First-principles data

Formula	System	Functional	Remark	Result
amorphous In-Zn oxide (In:Zn = 5:1)	O atom (of a hydroxyl; neighbours In at 2.14 Å (which has 5 O), In at 2.15 Å (6 O); H at 1.000 Å; 1.0 Å from the defect) at interstitial H (charge -1; as a hydroxyl; nearest metals In at 2.6 Å, In at 2.7 Å, In at 2.7 Å, In at 3.0 Å and In at 3.1 Å)	LAK ΔSCF on r2SCAN geometries	a learned potential made the glass; it may ionize in a larger cell; metals trap two of the electrons, and in HSE06 such forms are almost never as stable as charge +1; includes a lasting rearrangement of the glass; without the cell's charged background, about 0.2 eV higher per unit of positive charge	O 1s XPS binding energy shift vs. the mean over O atoms in the defect-free film 0.36 eV
a-InZnO (In:Zn = 1:5)	O atom (neighbours Zn at 1.97 Å (which has 4 O), Zn at 1.98 Å (4 O), Zn at 1.99 Å (4 O), In at 2.10 Å (5 O); 3.58 Å from the defect) at an O vacancy (charge +2; the missing O was bonded to 1 In and 2 Zn; nearest metals In at 2.1 Å, Zn at 2.3 Å, Zn at 2.4 Å, Zn at 3.1 Å and Zn at 3.1 Å)	r2SCAN ΔSCF	not checked against measurements; a learned potential made the glass; without the cell's charged background, about 0.2 eV higher per unit of positive charge	O 1s XPS binding energy shift vs. the mean over O atoms in the defect-free film 0.10 eV
amorphous indium gallium zinc oxide with an atomic ratio of In:Ga:Zn = 2:1:2	O atom (of a hydroxyl; neighbours Zn at 2.03 Å (which has 4 O), In at 2.15 Å (6 O), In at 2.29 Å (6 O); H at 1.011 Å; 1.01 Å from the defect) at interstitial H (charge +1; as a hydroxyl; nearest metals In at 2.6 Å, Zn at 2.7 Å, In at 2.7 Å, Ga at 2.7 Å and In at 3.0 Å)	LAK ΔSCF on r2SCAN geometries	a learned potential made the glass; without the cell's charged background, about 0.2 eV higher per unit of positive charge	O 1s XPS binding energy shift vs. the mean over O atoms in the defect-free film 1.36 eV
monoclinic HfO₂(001)/amorphous SiO₂ stack	O atom (bonded to 1 O at 1.44 Å, 1 Hf at 2.06 Å and 1 Y at 2.44 Å; bonded to the added Y; 0.6 Å into the monoclinic HfO2 from the interface) at Y on Hf's site (charge +1; 1.0 Å into the monoclinic HfO2 from the interface) in a stack	r2SCAN ΔSCF on HSE06 geometries	atoms' shifts narrowly missed their lab check; one small model of the interface; a final state kept from drawing electrons into an empty level	O 1s core-level shift (CLS) referenced to the same atom in the defect-free cell 3.06 eV